Computed values

Within HSE06 hybrid DFT, Hf2Ru5SiB2 (space group P4/mbm, #127) is found to have a calculated Eg of 0.00 eV.
Within HSE06 hybrid DFT, Na2SeO3 (space group P21/c, #14) is found to have a calculated Eg of 5.71 eV.
K5HF4 (space group C2/m) was studied in r2SCAN meta-GGA, where its calculated Eg equals 4.59 eV.
Within r2SCAN+U+rVV10, LaAg2MnCl8 (space group P-1, #2) is found to have a calculated Eg of 0.49 eV.
Within HSE06 hybrid DFT, α-Zr2O(PO4)2 (space group C2/m, #12) is found to have a calculated Eg of 6.05 eV.
Within HSE06 hybrid DFT, Na3U2VSe6 (space group C2/m) is found to have a calculated Eg of 0.69 eV.
Within r2SCAN meta-GGA, MgZnSi2O6 (space group C2/c, #15) is found to have a calculated Eg of 4.73 eV.
RbBe2PuCl8 (space group R-3, #148) was studied in HSE06 hybrid DFT, where its calculated Eg equals 3.63 eV.
Within HSE06 hybrid DFT, K2ScNpSe4 (space group P2/m, #10) is found to have a calculated Eg of 1.25 eV.
Within r2SCAN+rVV10, BS2F3 (space group C2/c) is found to have a calculated Eg of 2.54 eV.
NiReF6 (space group P-1, #2) was studied in HSE06 hybrid DFT, where its calculated Eg equals 3.88 eV.
Within HSE06 hybrid DFT, AmBrCl (space group Pnma, #62) is found to have a calculated Eg of 2.26 eV.
LaYCo (space group Immm, #71) was studied in r2SCAN meta-GGA, where its calculated Eg equals 0.00 eV.
Within r2SCAN+rVV10, Na3TbBi2Se6 (space group C2/m) (remark: 4f levels left out) is found to have a calculated Eg of 2.15 eV.
Within HSE06 hybrid DFT, PtTiF6 (space group C2/m, #12) is found to have a calculated Eg of 3.12 eV.
Bi2Sn2Te2S3 (space group P-3m1, #164) was studied in r2SCAN+rVV10, where its calculated Eg equals 0.22 eV.
Within HSE06 hybrid DFT, K2BaSiTe4 (space group I-42m, #121) is found to have a calculated Eg of 1.81 eV.
NaAgZrTe3 (space group P21/m, #11) was studied in r2SCAN+rVV10, where its calculated Eg equals 0.21 eV.
Within HSE06 hybrid DFT, CuC2S2O6F6 (space group P-1) is found to have a calculated Eg of 4.09 eV.
Within r2SCAN meta-GGA, Zr4FePt (space group P4/mcc) is found to have a calculated Eg of 0.00 eV.
SrLaAg10 (space group Pmmm, #47) was studied in r2SCAN meta-GGA, where its calculated Eg equals 0.00 eV.
Within HSE06 hybrid DFT, RbKTl2I4 (space group P2/m) is found to have a calculated Eg of 3.76 eV.
Within HSE06 hybrid DFT, BaPtCl6 (space group R-3m, #166) is found to have a calculated Eg of 2.72 eV.
Within HSE06 hybrid DFT, Bi3AsSe3 (space group P21/m, #11) is found to have a calculated Eg of 0.68 eV.